Calculated properties

- α-cristobalite SiO2(101) with 4.9 single silanols per nm², band of the torsion of OH bonded to Si (one mode per cell) at the reacting site after the step O-HfI3* + H → O-HfI2* + HI (earlier: HfI4 binds at O-H and loses I as HI), 1.6 nm² cell: r²SCAN+rVV10 (remark: such values missed their lab check in r2SCAN+rVV10; the product may have lower forms) band position (harmonic approximation) 458 cm-1, harmonic frequency of the deuterated isotopologue (D replacing H) 334 cm-1
- hydroxylated monoclinic HfO$_2$(001) (bridging OH density 7.6 nm⁻²), band of the bend of OH bonded to two Hf (the 3rd highest in wavenumber of 3 such; 3 modes per cell) at the reacting site before the step O-H* + O-HfCl3* → (O)2HfCl2* + HCl (earlier: HfCl4 binds at O-H and loses Cl as HCl; one surface proton had also moved), 1.1 nm² per periodic cell: PBEsol (remark: such values missed their lab check in r2SCAN+rVV10) harmonic band position averaged over modes with intensities as weights 748 cm-1
- Ru(0001)-(2×2)-O (hcp hollow, 1/4 ML), band of the antisymmetric deformation of CH3 bonded to C (2 modes per cell) at the reacting site after the step Pt(MeCp)Me3 → Pt(MeCp)Me2* + Me*, 1.0 nm² per periodic cell: r²SCAN+rVV10 (remark: such values missed their lab check in r2SCAN+rVV10; the product may have lower forms) harmonic band position averaged over modes with intensities as weights 1476 cm-1, harmonic frequency of the deuterated isotopologue (D replacing H) 1058 cm-1
- a-InGaZnO$_4$ (6.9 OH/nm²), band of the O-H stretch of hydrogen-bonded OH bonded to Al, Ga and In (one mode per cell) at the reacting site after the step O-H* + O-AlMe2* → (O)2AlMe* + CH4 (earlier: AlMe3 monomer binds at O-H and loses Me as CH4), 1.2 nm² per periodic cell: rev-vdW-DF2 (remark: such values missed their lab check in r2SCAN+rVV10; one small patch, and a learned potential made the glass; the product may have lower forms) band position (harmonic approximation) 2960 cm-1
- β-Si3N4(0001) with 6.0 NH2 and 6.0 NH per nm², band of the Si-N stretch of NH2 bonded to Ru and Si (one mode per cell) at the reacting site after the step Ru(chd)(CO)3 → Ru(chd)(CO)2* + CO (chd = 1,3-cyclohexadiene), 1.5 nm² cell: rev-vdW-DF2 (remark: such values missed their lab check in r2SCAN+rVV10; the product may have lower forms) band position (harmonic approximation) 745 cm-1
- 4H-SiC [P63mc], Mg on Si's site next to interstitial O, 4H polytype, charge -1, Cs symmetry, local vibrational mode: the highest of 2, mainly a stretch of C-O: r2SCAN harmonic wavenumber ν̃ 1286 cm-1, ¹⁸O-labelled mode wavenumber in the harmonic approximation (label replacing the ¹⁶O of the defect) 1253 cm-1, harmonic LVM frequency ω with ¹³C instead of ¹²C at one C neighbor 1.36 Å from the defect O atom 1262 cm-1
- bare Mo(110), band of the rock of CH3 bonded to Mo and Si (the lower in wavenumber of 2 such; 3 modes per cell) at the reacting site before the step F* + SiMe3* → SiMe3F (earlier: SiMe3F dissociates at its bond to F), 1.1 nm² cell: r²SCAN+rVV10 (remark: such values missed their lab check in r2SCAN+rVV10) harmonic band position averaged over modes with intensities as weights 743 cm-1, harmonic frequency of the deuterated isotopologue (D replacing H) 564 cm-1
- zinc-blende SiGe, complex of Sb substituting for Si and an interstitial O atom, an ordered alloy, charge -1, Cs symmetry, local vibrational mode: the 3rd highest of 8, mostly of atoms other than the defect's O: HSE06 at r²SCAN's lattice harmonic mode frequency ω (64-site supercell, Brillouin zone sampled at one point) 457 cm-1